First-principles data

TiTaInC (space group P6$_{3}$mc) by DFT (r2SCAN) -> formation energy -0.70 eV per atom
BaSrIn (space group F$\bar{4}$3m) by hybrid DFT (HSE06) -> bulk modulus 17 GPa